Simulation summary

formula; space group; case; method; remark; result
ordered Hf0.5Zr0.5O2; Pc, monoclinic; Au substituting for Hf, M_tot = 0 μ_B at q = +1, M_tot = 1 μ_B at q = 0; HISS; such values missed their lab check; emission width at 0 K (electron capture at charge +1) 0.60 eV
polar orthorhombic (Pca21) ZrO2 with V on 6.25% of the cation sites and N on 3.12% of the anion sites; -; at zero stress, single quasirandom Zr30V2O62N2 supercell without domain walls, tensor axes: 1 long axis, 3 along P (P = 0 in fluorite); r2SCAN+rVV10; not checked against measurements; "elastic constant C44 81 GPa; elastic constant C55 74 GPa; elastic constant C66 111 GPa"
Y-doped antipolar orthorhombic Pbca HfO2 with 12.5% Y on the cation sites and 3.12% charge-compensating O vacancies on the O sites; -; epitaxial constraint: polar phase (111), biaxial strain +2%, orientation of lowest energy for this phase, 1 SQS, Hf28Y4O62; PBEsol; not checked against measurements; "shortest edge of the pseudocubic cell 5.089 Å; middle edge of the pseudocubic cell 5.145 Å; longest edge of the pseudocubic cell 5.253 Å"
alpha-Al2O3; R-3c; Mg on Al's site next to Y on Al's site, charge +2, spin 3/2, about C1 symmetry, nucleus: Y with 8 O at 2.07 to 3.00 Å, part of the defect, 3.05 Å from the atom with the most spin; DD-PBE0 on HSE06 geometries; -; net spin on the atom (in its Voronoi cell) 0.014 electrons
interstitial Ir in amorphous In2O3; -; in charge state -1, mean value across supercells; DD-PBE0 on r2SCAN geometries; "not checked against measurements; a learned potential made the glass; charge or spin leaves the guest in some cells; an electronic state is unsure; a lower path may be missing"; barrier to migrate 10 Å from its lowest site 3.14 eV
amorphous multicomponent oxide with In, Ga and Zn cations in a mole ratio of 1:4:1; -; "O atom (bonded to 1 In and 2 Ga; 2.96 Å from the defect) at interstitial H (charge -1; as a hydroxyl; nearest metals Ga at 2.5 Å, In at 2.7 Å, In at 2.8 Å, In at 3.2 Å and Ga at 3.2 Å)"; HSE06 on r2SCAN geometries; "such values missed their lab check; a learned potential made the glass; metals trap two of the electrons, and in HSE06 such forms are almost never as stable as charge +1"; quadrupole coupling C_Q of ¹⁷O 5.73 MHz
the gas-phase dissociative electron attachment e⁻ + YCl2(OSiMe3) → YCl(OSiMe3) + Cl⁻; -; -; PBE0-D3(BJ)//ωB97X-D3(BJ); not checked against measurements; thermochemical threshold energy at 0 K 1.69 eV
near-interface Ge dangling bond with two Si and one Ge back-bonds at SiO2 on strain-relaxed Si0.5Ge0.5(001); -; 0.9 Å into the Si0.5Ge0.5 from interface 1, total charge 0, reaction: Ge• + NH3 → Ge-NH2 + H; HISS; "one path at one site in one model; the bonds that change differ from those named; the released atom ends up bonded, not free; not checked against measurements"; "energy of the transition state relative to the neutral dangling bond alone and NH3 in the gas 1.24 eV; energy of the final state relative to the neutral dangling bond alone and NH3 in the gas 1.05 eV"